First-principles data

At the DFT (r2SCAN) level, Ba4SrF10 (I4/m) shows a dE_g/dP of 65.9 meV/GPa, a calculated volumetric deformation potential of the energy gap of -4.17 eV, a calculated a_V (lowest direct gap) of -4.43 eV and a bulk modulus B of 63.3 GPa.

At the r2SCAN+rVV10 level, Ba3SbBO3 (P63/mmc) shows a dE_g/dP of -46.8 meV/GPa, a calculated volumetric deformation potential of the energy gap of 2.28 eV, a calculated a_V (lowest direct gap) of 1.35 eV and a bulk modulus B of 48.6 GPa.

According to r2SCAN+rVV10, CaYbInSe4 (Pnma) has a dE_g/dP of 2.9 meV/GPa, a calculated volumetric deformation potential of the energy gap of -0.12 eV, a calculated a_V (lowest direct gap) of -0.11 eV, a log-log slope of magnetic moment versus volume of 0.04 and a bulk modulus B of 41.7 GPa.

At the r2SCAN+rVV10 level, Al2SnSe4 (aluminum tin selenide) (Cccm) shows a dE_g/dP of -31.6 meV/GPa, a calculated volumetric deformation potential of the energy gap of 1.25 eV, a calculated a_V (lowest direct gap) of 1.25 eV and a bulk modulus B of 39.5 GPa.

According to DFT (r2SCAN), LaSi3N5 (P2_12_12_1) has a dE_g/dP of 16.6 meV/GPa, a calculated volumetric deformation potential of the energy gap of -2.89 eV and a bulk modulus B of 174 GPa.

At the r2SCAN+rVV10 level, C3H9Br2N (P2_1/c) shows a dE_g/dP of 59.2 meV/GPa, a calculated volumetric deformation potential of the energy gap of -0.76 eV, a calculated a_V (lowest direct gap) of -0.76 eV and a bulk modulus B of 12.9 GPa.

According to DFT (r2SCAN), Ca3Si9B36C (R3m) has a dE_g/dP of -8.5 meV/GPa, a calculated volumetric deformation potential of the energy gap of 1.42 eV, a calculated a_V (lowest direct gap) of 1.16 eV and a bulk modulus B of 168 GPa.

According to DFT (r2SCAN), TlCuTc2O8 (thallium copper technetium oxide) (C2/m) has a dE_g/dP of -53.8 meV/GPa, a calculated volumetric deformation potential of the energy gap of 0.99 eV, a calculated a_V (lowest direct gap) of 0.99 eV and a bulk modulus B of 18.5 GPa.

At the r2SCAN+rVV10 level, Sr3GeBr2 (Immm) shows a dE_g/dP of -137 meV/GPa, a calculated volumetric deformation potential of the energy gap of 3.70 eV and a bulk modulus B of 27.0 GPa.

According to DFT (r2SCAN), Rb2BaPt2(CN)8 (P4/mmm) has a dE_g/dP of -339 meV/GPa, a calculated volumetric deformation potential of the energy gap of 6.66 eV, a calculated a_V (lowest direct gap) of 6.68 eV and a bulk modulus B of 19.7 GPa.

According to r2SCAN+U, Ba3Sn2MoO9 (barium tin molybdenum oxide) (C2/m) has a dE_g/dP of -1.1 meV/GPa, a calculated volumetric deformation potential of the energy gap of 0.17 eV, a calculated a_V (lowest direct gap) of 0.33 eV, a log-log slope of magnetic moment versus volume of 0.19 and a bulk modulus B of 163 GPa.

According to r2SCAN+U, nickel(II) stannate (NiSnO3) (R-3) has a dE_g/dP of 15.4 meV/GPa, a calculated volumetric deformation potential of the energy gap of -2.79 eV, a calculated a_V (lowest direct gap) of -2.56 eV, a log-log slope of magnetic moment versus volume of 0.00 and a bulk modulus B of 181 GPa.